Calculated properties

Q: What does PBEsol on HSE06 geometries give for the Ge-O pair (Ge_Al–O_N) in w-aluminum nitride (charge -1, spin 1/2, about C1 symmetry, nucleus: N with 4 Al at 1.88 to 1.90 Å, 3.47 Å from the atom with the most spin) (remark: this charge is never the stable one)?
A: The ¹⁴N isotropic hyperfine coupling constant is 16.9 MHz, the ¹⁴N anisotropic hyperfine constant b (A∥ = a + 2b) is 1.37 MHz, the e²Qq/h (¹⁴N) is 0.15 MHz and the atomic spin population (Voronoi partitioning) is 0.037 electrons.

Task: estimate the r2SCAN result for a free-standing 1.3 nm diameter [111] nanowire of RhSi (P213) (84 atoms per repeat, as Rh42Si42, 300 K, current along the wire) (remark: not checked against measurements; partly reconstructed from the ideal cut).
Answer: ballistic conductance at -0.2 eV relative to the Fermi level 1.35 G₀, ballistic conductance at -0.1 eV relative to the Fermi level 1.83 G₀, ballistic conductance at +0.1 eV relative to the Fermi level 1.90 G₀ and ballistic conductance at +0.2 eV relative to the Fermi level 1.69 G₀

Q: What does r2SCAN+rVV10 give for rock salt Al0.75Sc0.25N with C on 2.08% of the anion sites and O on 2.08% of the anion sites (stress-free, one quasi-random Al36Sc12CN46O cell)?
A: The average Bader charge per Al atom is 2.53 e, the average Bader charge per Sc atom is 1.89 e, the average Bader charge per N atom is -2.38 e, the average Bader charge per C atom is -2.67 e and the average Bader charge per O atom is -1.62 e.

Task: estimate the HSE06+rVV10 on r2SCAN+rVV10 geometries result for one Zn atom on suspended single-layer 1H-MoTe₂ containing one Mo vacancy (remark: not checked against measurements; a trap on the path costs more to leave).
Answer: permeation barrier across the sheet, referenced to the landing site 0.37 eV

Q: What does r2SCAN give for an N vacancy with added F near the interface of Si3N4 on Si(001) (2.1 Å into the amorphous Si3N4 from interface 1) (remark: one site in one model; shallow levels aren't counted; includes a wider rearrangement of the stack; the defect moves or rebonds away from this site)?
A: The most stable charge state over the full Si bandgap is 0.00 e.

Q: What does binary-encounter-Bethe (BEB) theory on Hartree-Fock orbitals with an ωB97M-V threshold give for gaseous SbHBr (name: bromohydridoantimony) (remark: this method missed its lab check)?
A: The total electron ionization (EI) cross-section maximum is 9.34 Å².

Task: estimate the r2SCAN result for an O atom (neighbours Ga at 1.85 Å (which has 4 O), Ga at 1.92 Å (5 O), Ga at 2.09 Å (5 O); 3.06 Å from the defect) at an O vacancy holding one H (charge +1; as H on metal; the missing O was bonded to 1 In, 1 Ga and 1 Zn; nearest metals Ga at 1.9 Å, In at 2.2 Å, Zn at 2.2 Å, Ga at 3.4 Å and Ga at 3.6 Å) in amorphous In-Ga-Zn-O (In:Ga:Zn = 1:4:1) (remark: such values missed their lab check; a learned potential made the glass).
Answer: NQCC C_Q for ¹⁷O 4.85 MHz and quadrupole asymmetry parameter η 0.29

Q: What does PBE0-D3(BJ)//ωB97X-D3(BJ) give for the exchange reaction SiH(CH₃)₃(g) + SiCl(CH₃)₃(g) → SiHCl(CH₃)₂(g) + Si(CH₃)₄(g) (remark: not checked against measurements)?
A: The singlet TS enthalpy at 298 K with respect to the isolated reactants (step 2 of 2) is 205.7 kJ/mol.

Task: estimate the r2SCAN+rVV10//rev-vdW-DF2 result for the breakup of surface-bound Mo(C₆H₆)(CO)₃ into adsorbed Mo(CO)₃ and C₆H₆ fragments on the (110) face of molybdenum already carrying 9.1 NH per square nanometer (1.75 nm² cell) (remark: the same calculation in rev-vdW-DF2 missed its lab check on clean surfaces' barriers; counts from the reactant's rearranged layer; the top may be too high, as its layer is in a higher form than the reactant's; only an estimate, as no saddle converged; the clean surface's value is doubtful).
Answer: transition-state energy relative to that on the clean surface, both referenced to the gas phase 2.72 eV

Q: What does PBEsol on r2SCAN+rVV10 geometries give for a freestanding (100)-oriented ZrO₂ thin film 6 cation layers thick, cut from the ferroelectric orthorhombic Pca2_1 phase (polar axis c, with 1 × (3 O replaced by 2 N) on each face per 26 Å² cell) (remark: not checked against measurements)?
A: The absolute vacuum-level difference between the two surfaces is 0.00 eV.

Task: estimate the LAK with a full core hole on r2SCAN geometries result for an O atom (of a hydroxyl; neighbours Ga at 1.90 Å (which has 5 O), Zn at 2.02 Å (4 O); H at 0.973 Å; 0.97 Å from the defect) at interstitial H (charge +1; as a hydroxyl; nearest metals Ga at 2.4 Å, Ga at 2.4 Å, Zn at 2.5 Å, Zn at 2.6 Å and Zn at 2.9 Å) in amorphous gallium zinc oxide with an atomic Ga:Zn ratio of 1:1 (1 eV broadening, energy scale calibrated to ZnO's measured peak) (remark: not checked against measurements; a learned potential made the glass).
Answer: O K-edge absorption intensity at the top of peak 1 of 2 (as a cross section) 1.18 Mb and O K-edge XAS peak cross-section (peak 2 of 2) 0.94 Mb

Q: What does harmonic transition-state theory on optB88-vdW//rev-vdW-DF2 give for bond cleavage in AlH(CH₃)₂* yielding AlH(CH₃)* and CH₃* on the Al-terminated θ-CuAl₂(001) facet with a pre-existing Cl adlayer of 9.6 atoms per nm² (1.46 nm² cell) (remark: the same calculation in rev-vdW-DF2 missed its lab check on clean surfaces' barriers; the layer has a lower arrangement that the search missed; the barrier may be too high, as the path starts above the reactants' lowest state; the surface itself rearranges; the layer rearranges into a higher form than its reference, and a lower one may exist; may include a further rebuilding of the surface; any barrier to entering the layer is left out)?
A: The decadic logarithm of the reactive sticking coefficient at 300 °C in the absence of blocking by the layer is -6.3.

Task: estimate the RPBE on rescaled rev-vdW-DF2 geometries result for one Pd atom filling a single Rh vacancy 0.2 Å beneath the Al/Rh-terminated (110) facet of RhAl (remark: the same calculation in rev-vdW-DF2 missed its lab check on pure metals).
Answer: Pd-for-Rh substitution energy vs. solid palladium and rhodium -0.04 eV and solute segregation energy (zero at the corresponding site 4.3 Å deep, negative where this site is more stable) -0.63 eV

Task: estimate the r2SCAN with semicore states result for a Ga atom (bonded to 4 O at 1.82 to 1.91 Å) (the highest in coupling of 3 such) in amorphous indium gallium oxide with an atomic In:Ga ratio of 1:1 (defect-free, quenched sample 6) (remark: such values missed their lab check; a learned potential made the glass).
Answer: ⁷¹Ga C_Q 18.0 MHz

Q: What does HSE06 give for the Ba-Cu pair (Ba_Hf–Cuᵢ) in m-hafnium oxide (charge +1, spin 1, about C1 symmetry, nucleus: Cu with 4 O at 1.90 to 1.93 Å and 2 Hf at 2.55 to 2.56 Å, part of the defect and with the most spin) (remark: transition-metal guests' couplings missed their lab check; the orbital term is left out, and may be large)?
A: The ⁶³Cu anisotropic hyperfine constant b (A∥ = a + 2b) is -128 MHz.

Q: What does harmonic transition-state theory on optB88-vdW//rev-vdW-DF2 give for the formation of cyclo[C(CH)CHCHCHCH]* and CO* from cyclo[C(CHCO)CHCHCHCH]* on the Rh(100) facet (remark: the same calculation in rev-vdW-DF2 missed its lab check on barriers)?
A: The 200 °C forward rate constant, log10(k/s⁻¹) is 7.9, the 300 °C forward rate constant, log10(k/s⁻¹) is 8.9, the 400 °C forward rate constant, log10(k/s⁻¹) is 9.6 and the log10 of the reverse rate constant in s⁻¹ at 300 °C, per site at unit coverages is 3.0.

Task: estimate the G₀W₀@r2SCAN + r2SCAN relaxation energies result for a Ta atom occupying a Zn lattice site in Zn₄SeS₃ (P4̄3m, no. 215) (an ordered alloy) (remark: spin-orbit coupling matters here, and is left out; less sure for a partly filled d or f shell; an unsure finite-size correction; the host's gap may be too narrow; not converged with the cell's size; not checked against measurements).
Answer: trap level Et − Ev (3+/2+) 0.98 eV

Q: What does r2SCAN give for an O atom (neighbours In at 2.19 Å (which has 5 O), In at 2.25 Å (5 O), In at 2.29 Å (5 O), In at 2.32 Å (6 O); 1.68 Å from the defect) at an O vacancy (charge +2; the missing O was bonded to 4 In; nearest metals In at 2.0 Å, In at 2.3 Å, In at 2.5 Å, In at 2.6 Å and In at 3.1 Å) in amorphous In-Ga-Zn-O (In:Ga:Zn = 4:1:1) (remark: not checked against measurements; a learned potential made the glass; includes a lasting rearrangement of the glass; without the cell's charged background, about 0.2 eV higher per unit of positive charge; with the core hole its sign may differ)?
A: The O 1s binding energy shift in the initial-state approximation, relative to the O mean in the pristine film is 0.55 eV and the initial-state ΔBE(O 1s) vs. the same atom without the defect is 0.72 eV.

Q: What does HSE06-D3(BJ)//r2SCAN+rVV10 give for the etch step (*O)SiF3 + HCl(g) → *OH + SiClF3(g) (HCl breaking the last Si-O back bond; once the site has reacted with 2 HF) on α-quartz SiO₂(101̄0) with 7.6 vicinal silanols per nm² (1.31 nm² cell)?
A: The calculated Eg of the thin slab before reaction, surface states included is 7.29 eV, the highest occupied orbital energy of the initial slab on the absolute vacuum scale is -9.28 eV, the vacuum-aligned LUMO level of the starting slab is -2.00 eV, the calculated thin-slab band gap including surface states after the reaction step and removal of any gaseous product is 7.48 eV, the highest occupied energy level of the slab relative to vacuum after the reaction step and removal of any gaseous product is -9.43 eV and the position of the slab's lowest empty electronic level after the step and loss of any gaseous product (vacuum level set to zero) is -1.94 eV.

Task: estimate the r2SCAN+rVV10//rev-vdW-DF2 result for the surface reaction RuF₂* + H* ⟶ RuF* + HF* on the Al/Ru-terminated RuAl(110) slab (remark: the same calculation in rev-vdW-DF2 missed its lab check; the saddle is only one stage's, and another may be higher; DFT didn't follow the whole path; the slab's lower magnetic state isn't used).
Answer: activation barrier with respect to the separately adsorbed reactants 1.82 eV

Q: What does harmonic transition-state theory on rev-vdW-DF2 give for the reaction Ir(CH2CHCHCH2)(Cp)* → Ir(cyclo[CCHCHCHCH])(CH2CHCHCH2)* + H* on Ir(111) precovered with 7.4 O per nm² (1.61 nm² cell) (remark: this method missed its lab check on clean surfaces' barriers; may be too fast, as any rise to the separated fragments isn't counted)?
A: The 200 °C forward rate constant, log10(k/s⁻¹) is 10.2, the 300 °C forward rate constant, log10(k/s⁻¹) is 10.8 and the 400 °C forward rate constant, log10(k/s⁻¹) is 11.3.

Task: estimate the HSE06 result for the Al-Y pair (Al_Zr–Y_Zr) in HZO (HfZrO₄) (Pc, no. 7) (an ordered alloy, in its lowest form at each charge) (remark: the pair may not be bound; its two charges lie on unlike sites or axes; not checked against measurements).
Answer: Fermi level above EV at which the stable charge state changes between 0 and -2, for a hydrostatic volume change of -1.5% 1.450 eV, Fermi level above EV at which the stable charge state changes between 0 and -2, for a hydrostatic volume change of +1.5% 1.486 eV, CTL (0/-2) referenced to the valence band edge, -2% in-plane biaxial strain on (001) 1.471 eV, CTL (0/-2) referenced to the valence band edge, +2% in-plane biaxial strain on (001) 1.469 eV, thermodynamic transition level ε(0/-2) relative to the valence band maximum, uniaxial stress along [100] giving -1% strain 1.464 eV and thermodynamic transition level ε(0/-2) relative to the valence band maximum, uniaxial stress along [100] giving +1% strain 1.467 eV

Q: What does optB88-vdW//rev-vdW-DF2 give for SiH₃N(CH₃)₂ on tetragonal MoSi₂(112), Si-terminated, precovered with N(CH₃)₂ (4.0 nm⁻²) (1.24 nm² cell) (remark: the same calculation in rev-vdW-DF2 missed its lab check on clean surfaces; it binds differently on the clean surface)?
A: The adsorption energy relative to that on the clean surface (positive = destabilized) is 0.78 eV.

Q: What does r2SCAN give for an In atom (bonded to 6 O; 3.58 Å from the defect) at an O vacancy (charge 0; the missing O was bonded to 1 In and 2 Ga; nearest metals In at 1.6 Å, Ga at 1.8 Å, Ga at 2.1 Å, In at 2.9 Å and In at 3.6 Å) in amorphous In-Ga-Zn-O (In:Ga:Zn = 2:3:1) (remark: not checked against measurements; a learned potential made the glass; with the core hole its sign may differ)?
A: The In 1s binding energy shift in the initial-state approximation, relative to the In mean in the pristine film is 0.19 eV and the initial-state ΔBE(In 1s) vs. the same atom without the defect is -0.07 eV.